Computed values

[HSE06 + SOC] GaReSi [P4/nmm], holes in the valence band: Seebeck coefficient at 300 K (doping 1e+18 per cm³) = 430 μV/K, Seebeck coefficient at 300 K (doping 1e+19 per cm³) = 240 μV/K, Seebeck coefficient at 300 K (doping 1e+20 per cm³) = 80 μV/K, Seebeck coefficient at 300 K (doping 1e+21 per cm³) = 20 μV/K
[r2SCAN + SOC] beta-O4SiSr2 [P21/c], electrons as charge carriers: Seebeck coefficient at 300 K (doping 1e+18 per cm³) = -389 μV/K, Seebeck coefficient at 300 K (doping 1e+19 per cm³) = -199 μV/K, Seebeck coefficient at 300 K (doping 1e+20 per cm³) = -61 μV/K
[HSE06 + SOC] B2S4Sn [Cccm], electrons as charge carriers: Seebeck coefficient at 300 K (doping 1e+18 per cm³) = -556 μV/K, Seebeck coefficient at 300 K (doping 1e+19 per cm³) = -360 μV/K, Seebeck coefficient at 300 K (doping 1e+20 per cm³) = -184 μV/K, Seebeck coefficient at 300 K (doping 1e+21 per cm³) = -74 μV/K
[HSE06 + SOC] Sn6SiO8 [P63mc], holes: Seebeck coefficient at 300 K (doping 1e+18 per cm³) = 728 μV/K, Seebeck coefficient at 300 K (doping 1e+19 per cm³) = 530 μV/K, Seebeck coefficient at 300 K (doping 1e+20 per cm³) = 331 μV/K, Seebeck coefficient at 300 K (doping 1e+21 per cm³) = 126 μV/K